Computed values

| crystal | space group | method | result |
|---|---|---|---|
| CaSnSe2 | #123 | PBEsol | single-crystal elastic constant C44 16.18 GPa; Poisson's ratio (Voigt–Reuss–Hill average) 0.271; longitudinal sound speed in the polycrystalline material 4.302 km s⁻¹; shear sound speed (polycrystalline) 2.412 km s⁻¹; elastic Debye temperature θD 269.9 K |
| In3PAsSb | #156 | PET-MAD-S 1.6 (machine-learned potential) | single-crystal elastic constant C44 21.57 GPa; Poisson's ratio (Voigt–Reuss–Hill average) 0.303; empirically predicted hardness HV 3.659 GPa; longitudinal sound speed in the polycrystalline material 3.993 km s⁻¹; shear sound speed (polycrystalline) 2.124 km s⁻¹; elastic Debye temperature θD 228.7 K |
| BaPt3 | #166 | MACE-MPA-0 (machine-learned potential) | single-crystal elastic constant C44 5.41 GPa; Poisson's ratio (Voigt–Reuss–Hill average) 0.333 |
| TiCoGe | P63/mmc | PET-OMat-S (machine-learned potential) | single-crystal elastic constant C44 42.33 GPa; Poisson's ratio (Voigt–Reuss–Hill average) 0.351; longitudinal sound speed in the polycrystalline material 5.575 km s⁻¹; shear sound speed (polycrystalline) 2.674 km s⁻¹; elastic Debye temperature θD 375.5 K |
| K2CdSnBr6 | #146 | PET-MAD-S 1.6 (machine-learned potential) | single-crystal elastic constant C44 8.08 GPa; Poisson's ratio (Voigt–Reuss–Hill average) 0.359; longitudinal sound speed in the polycrystalline material 2.957 km s⁻¹; shear sound speed (polycrystalline) 1.386 km s⁻¹; elastic Debye temperature θD 142.6 K |
| SnGe2Si7 | R3m | PET-OMat-S (machine-learned potential) | single-crystal elastic constant C44 43.05 GPa; Poisson's ratio (Voigt–Reuss–Hill average) 0.222; empirically predicted hardness HV 7.376 GPa; longitudinal sound speed in the polycrystalline material 6.324 km s⁻¹; shear sound speed (polycrystalline) 3.782 km s⁻¹; elastic Debye temperature θD 442.1 K |
| InGa3N3As | #156 | PET-OMat-S (machine-learned potential) | single-crystal elastic constant C44 50.16 GPa; Poisson's ratio (Voigt–Reuss–Hill average) 0.289; empirically predicted hardness HV 7.938 GPa; longitudinal sound speed in the polycrystalline material 5.467 km s⁻¹; shear sound speed (polycrystalline) 2.977 km s⁻¹; elastic Debye temperature θD 397.1 K |
| La2SeF2Cl2 | #166 | PET-MAD-S 1.6+D3(BJ) (machine-learned potential) | single-crystal elastic constant C44 19.07 GPa; Poisson's ratio (Voigt–Reuss–Hill average) 0.275 |